## Ga₄InAlP₄As₂(010) slab (Cm), 5.9 Å thin film
r2SCAN results
CBM depth below vacuum: 5.09 eV